Task: estimate the PBEsol result for FeCoB2 in Pmc21.
Answer: theoretical density 7.439 g cm⁻³, average distance from each atom to its closest neighbor 1.950 Å, cell length a 3.006 Å, unit cell dimension b 3.905 Å, c-axis lattice parameter 5.188 Å and mean distance between the iron site and the 7 closest atoms 2.106 Å

Q: What does PBEsol give for ZnZrF6 in R-3?
A: The theoretical density is 3.489 g cm⁻³, the average distance from each atom to its closest neighbor is 2.003 Å, the cell length a is 5.660 Å, the c-axis lattice parameter is 13.93 Å and the mean distance between the zinc site and the 6 closest atoms is 2.019 Å.

Q: What does PBEsol give for nickel phosphide (Ni<sub>3</sub>P) in No. 182?
A: The theoretical density is 7.224 g cm⁻³, the average distance from each atom to its closest neighbor is 2.136 Å, the cell length a is 5.207 Å, the c-axis lattice parameter is 4.054 Å and the mean distance between the phosphorus site and the 6 closest atoms is 2.136 Å.
Measurements on Ni3P (Fe3P type, I-4) find a density of 7.7 g/cm³ (298 K).

Task: estimate the r2SCAN result for Be2ZnS2Se in Cmc21.
Answer: theoretical density 3.707 g cm⁻³, average distance from each atom to its closest neighbor 2.174 Å, cell length a 10.94 Å, unit cell dimension b 6.259 Å, c-axis lattice parameter 5.925 Å and mean distance between the beryllium site and the 4 closest atoms 2.153 Å

Q: What does r2SCAN+D3(BJ) give for NbNO2F6 in C2/m (at 0.5 GPa)?
A: The theoretical density is 3.263 g cm⁻³ and the shortest F nearest-neighbour distance is 1.895 Å.

Q: What does r2SCAN give for Zr<sub>6</sub>GeP<sub>2</sub> in No. 189?
A: The theoretical density is 6.535 g cm⁻³, the average distance from each atom to its closest neighbor is 2.762 Å, the cell length a is 7.216 Å, the c-axis lattice parameter is 3.842 Å and the mean distance between the germanium site and the 9 closest atoms is 2.777 Å.

Task: estimate the r2SCAN result for intermetallic V<sub>6</sub>AlSn in No. 147.
Answer: theoretical density 6.504 g cm⁻³, average distance from each atom to its closest neighbor 2.475 Å, cell length a 6.860 Å and c-axis lattice parameter 8.483 Å

Q: What does r2SCAN give for Si<sub>2</sub>ZrGeO<sub>8</sub> in No. 121?
A: The theoretical density is 4.798 g cm⁻³, the average distance from each atom to its closest neighbor is 1.747 Å, the cell length a is 4.484 Å, the c-axis lattice parameter is 11.98 Å and the mean distance between the silicon site and the 4 closest atoms is 1.727 Å.